DFT results

Task: estimate the DFT (PBEsol) result for rocksalt LaS (1.5 GPa).
Answer: N(E) within ~0.2 eV of EF 0.538 states/eV per atom, average vF 7.312 10⁵ m/s, polarization-averaged intraband plasma energy 5.945 eV and ρ × λ (directional average) 10.84 10⁻¹⁶ Ω m²

Q: What does LDA (VWN) give for rhombohedral Sb (uniaxial strain ε = +0.5% along [1-100]) (remark: doubtful)?
A: The N(E) within ~0.2 eV of EF is 0.076 states/eV per atom.